Computed values

DFT (r2SCAN) run on Cu [#225], substitutional-interstitial Ni-H pair (Ni on the Cu site), 108-site supercell finished: pair separation r(Ni–H) for the most stable structure identified = 1.64 Å